Simulation summary

compound & symmetry & system & functional & remark & energy per atom referenced to the I212121 atomic arrangement [meV/atom] & hole conductivity effective mass (directional harmonic mean) [m₀] \\
\hline
AlCuSSe & Pc & ordered P1 structure with 50% unlike-atom pairs & GGA-PBEsol & doubtful: it relaxed to a cell whose proportions differ from the given one's by over 8% & -1.686 & 0.505 \\